Simulation summary

Formula  Symmetry  System  Method  Result
monoclinic LaAlTaNbO₈  P2, No. 3  -  r²SCAN  average volume per atom 12.1 Å^3/atom
monoclinic Ga₇As₆Sb  Cm, No. 8  germanium substituting for arsenic (site 1 of 3), on 1 of 12 sublattice sites  r²SCAN  a 7.034 angstrom; unit-cell parameter b 28.44 angstrom; c-axis length 4.048 angstrom; mean distance between the dopant and its 4 nearest neighbours 2.431 angstrom; atomic volume change ΔΩ/Ω0 0.079 %
tetragonal divanadium nitride (V₂N)  P4₂/mnm, No. 136  -  PBEsol  calculated band gap Eg 0.00 eV
ScPd4Au3  I4/mmm  (100) surface, 10.2 Å film  HSE06  calculated band gap Eg 0.00 eV
orthorhombic ordered In₀.₇₅Ga₀.₂₅P₀.₅Sb₀.₅  Amm2, No. 38  -  PET-MAD-S 1.6+D3(BJ) (machine-learned potential)  modulus of rigidity (Hill average) 26.12 GPa; Young's modulus E in the Hill approximation 67.74 GPa; max. Γ phonon freq. (computed cell) 308.9 cm-1; Poisson's ratio (Hill) 0.297; Vickers hardness HV from an empirical formula 3.944 GPa; longitudinal wave velocity of the polycrystalline aggregate 4.128 km s⁻¹
tetragonal Y₂Ag₂Sn (1 0 0)  P4/mbm, No. 127  15.2 Å slab  rev-vdW-DF2  vacuum work function 3.44 eV
hexagonal Mg₃La₃Pd₂In (101̄0)  P6̄2m, No. 189  19.6 Å slab  r²SCAN  vacuum work function 2.78 eV
orthorhombic MgCdHgS₃  Imm2, No. 44  -  HSE06  average volume per atom 24.7 Å^3/atom
monoclinic K₄AgAuP₂  C2/m, No. 12  neutral missing phosphorus atom, 32-atom host supercell  HSE06  calculated energy of the lowest unoccupied state relative to the highest occupied state 0.000 eV
orthorhombic Y₆PdNi  Pmc2₁, No. 26  -  vdW-DF  calculated energy of the lowest unoccupied state relative to the highest occupied state 0.000 eV
orthorhombic Ag₂CdGeSe₃Te  Amm2, No. 38  -  PET-OMAD-S (machine-learned potential)  modulus of rigidity (Hill average) 11.77 GPa; Young's modulus E in the Hill approximation 32.61 GPa; max. Γ phonon freq. (computed cell) 256.2 cm-1; Poisson's ratio (Hill) 0.385; longitudinal wave velocity of the polycrystalline aggregate 3.277 km s⁻¹; transverse acoustic velocity vT in polycrystalline form 1.417 km s⁻¹
monoclinic Sr₃MgCu₃  P2₁/m, No. 11  neutral missing copper atom (9-fold site), 28-atom host supercell  r²SCAN  density of electronic states g(E) within roughly 0.4 eV on either side of the Fermi level 0.596 states/eV per atom